Computed values

Task: estimate the one-shot HSE06 on r²SCAN+rVV10 orbitals and geometries result for a t-ZrO₂ (112) slab in vacuum (P42/nmc, 8 cation layers) (indices for (a, b, c) = (3.6, 3.6, 5.2) Å, substitutional NH on O sites, 3 per 37 Å² on each side) (remark: not checked against measurements; the bare film is only metastable; sensitive to the arrangement of H).
Answer: ionization potential change ΔI compared with the bare slab (bulk valence band top to vacuum level, both faces averaged) -1.52 eV